Computed values

a-InGaZnO4 cooled at a rate of 270 × 10¹² K/s, O atom (bonded to 2 In and 1 Ga at 1.83 to 2.24 Å), defect-free, quenched sample 2 by HSE06 on r2SCAN geometries (remark: such values missed their lab check; a learned potential made the glass) → C_Q(¹⁷O) 5.22 MHz